Computed values

TiN(111), with a full layer of NH in the places of the next N, surface N atom (bonded to 6 Ti; 2.3 Å below the surface's top heavy atom; one of 12 alike) | r2SCAN+rVV10 (remark: an idealized termination) | shortest bond length N-Ti: 2.11 Å | longest bond length N-Ti: 2.12 Å